Simulation summary

formula; case; functional; remark; surface density of contacts between the film's Hf and the electrode's Mo [per nm²]; closest Hf(film)···Mo(electrode) contact [angstrom]; mean contact distance d(Hf_film–Mo_electrode) [angstrom]
polar Pca2_1 Hf0.5Zr0.5O2(001) slab between the (110) faces of two molybdenum electrodes shorted together; 8 cation planes thick, ordered alloy, bcc Mo strained to fit the film, abrupt single-domain model, polarization counted from cubic fluorite, with 1/2 O removed for each outermost cation at its top interface, polarized toward the top interface, at the interface that the polarization points away from; r²SCAN+rVV10; not checked against measurements; 12.6; 2.93; 3.40